pristine molybdenum (110) substrate, surface Mo atom (bonded to 10 Mo, and to Cl and W of the adsorbate; level with the adsorbate-free surface's top heavy atom; one of 2 alike) beside intact adsorbed WCl5, θ = 0.89 nm⁻² by r2SCAN ΔSCF on r2SCAN+rVV10 geometries (remark: its lab check passed, but had no case like this; at best metastable, as a reacted form is lower) => Mo 3d5/2 core-level binding energy (CLBE, Fermi-level reference, aligned to one measured peak) 227.60 eV, XPS chemical shift of Mo 3d5/2 from the substrate component -0.30 eV, Mo 3d5/2 CLS in the initial-state approximation, relative to the substrate peak -0.28 eV, final-state relaxation term in BE(Mo 3d5/2) − BE(substrate Mo 3d5/2) -0.02 eV